Calculated properties

Formula, System, Theory, "Ge Bader charge (one atom, 2.6 Å from the defect center) [e]", Bader charge of one Ge atom 2.7 Å from the defect center (lower value of the 2 types at that distance) [e], "Ge QTAIM charge (single atom, 2.7 Å from the defect centre, higher-valued of 2 site types there) [e]", "Ge Bader charge (one atom, 2.8 Å from the defect center) [e]", Mean QTAIM charge q(Ge) of 2 atoms 3.8 Å from the centre of the defect [e], Mean QTAIM charge q(Ge) of 3 atoms 3.9 Å from the centre of the defect [e]
Ge, "interstitial fluorine paired with a substitutional aluminum atom, defect charge 0, lattice constants taken from experiment", r²SCAN, -0.51, -0.53, 0.40, -0.53, -0.01, 0.00